Simulation summary

- non-crystalline InGaZnO₄ formed by cooling at 270 kelvin per picosecond, Zn atom (neighbours O at 1.95, 2.01 and 2.08 Å; H at 1.64 Å; nearest metal Zn at 3.01 Å; 1.64 Å from the defect) at interstitial H (charge -1; as H on metal; nearest metals Zn at 1.6 Å, Zn at 1.8 Å, In at 2.7 Å, Zn at 3.2 Å and Zn at 3.6 Å): HSE06 on r²SCAN geometries (remark: such values missed their lab check; a learned potential made the glass; the structure isn't a minimum in HSE06; usually not the lowest form at this charge) nuclear quadrupole coupling constant C_Q of ⁶⁷Zn -22.9 MHz, asymmetry ηQ of the quadrupole coupling tensor 0.75